Calculated properties

## NiY$_2$Ge$_6$ (Amm2)
r2SCAN meta-GGA results
density of states at the Fermi level: 0.22 per eV per atom

## PtMg$_3$Sc$_3$Si$_2$ (P$\bar{6}$2m)
r2SCAN meta-GGA results
density of states at the Fermi level: 0.26 per eV per atom